| compound | space group | case | theory | WF [eV] |
|---|---|---|---|---|
| Ru2B | P-3m1 | (01-12) surface | r2SCAN meta-GGA | 4.79 |
| Cu₂Al₃ | P3̄m1, trigonal | (011̄2) slab | r2SCAN meta-GGA | 4.59 |
| VMo₂N₅ | Cmcm, orthorhombic | (023) slab | r2SCAN+rVV10 | 5.15 |
| OsPt₃Si₂ | P4̄m2, tetragonal | (111) slab | r2SCAN meta-GGA | 5.19 |
| ScHfOs₂ | Fm3̄m, cubic | (110) slab | DFT (PBEsol) | 4.40 |
| Eu₄ZrN₄ | C2/m, monoclinic | (203̄) slab | r2SCAN meta-GGA | 2.30 |
| Zr₃As | P4₂/n, tetragonal | (210) slab | r2SCAN meta-GGA | 3.22 |
| PaCuSi | P63/mmc | (10-13) surface | r2SCAN meta-GGA | 3.67 |
| rock-salt scandium phosphide | Fm3̄m, cubic | (100) slab | r2SCAN meta-GGA | 4.42 |
| Ba₅Zn₃O | P4/nmm, tetragonal | (001) slab | r2SCAN+rVV10 | 2.63 |
| NbSiAs | P4/nmm, tetragonal | (001) slab | r2SCAN meta-GGA | 5.16 |
| vanadium diphosphide (VP₂) | I4/mcm, tetragonal | (101) slab | r2SCAN meta-GGA | 4.66 |
| Yb₃SiO | Pnma, orthorhombic | (001) slab | r2SCAN+rVV10 | 2.63 |
| IrPd₂Sb₃ | Pnma, orthorhombic | (001) slab | r2SCAN meta-GGA | 4.70 |
| HfTi₂Ni₂ | C2/m, monoclinic | (001) slab, treated as non-magnetic | r2SCAN meta-GGA | 3.91 |
| Sc₃ON₂ | Immm, orthorhombic | (001) slab | r2SCAN meta-GGA | 1.50 |